surface-bound SiBr3I on (10-11)-oriented hexagonal MoSi2 with silicon termination
functional: rev-vdW-DF2
longest Br-Si bond length within the adsorbate: 2.22 Å
Si-I bond length within the adsorbate: 2.46 Å